DFT results

| Formula | Space group | Theory | Result |
|---|---|---|---|
| MgTiO3 | R3m | PBEsol+U | hole effective mass (harmonic mean over directions) 1.460 m₀ |
| GaAlNSb | R3m | rVV10 | atomic volume 20 Å³/atom |